Calculated properties

crystal & symmetry & functional & average of the 7 shortest interatomic distances from the As site [Å] \\
\hline
SrCaCd$_4$As$_4$ & C2/m & r2SCAN meta-GGA & 2.913 \\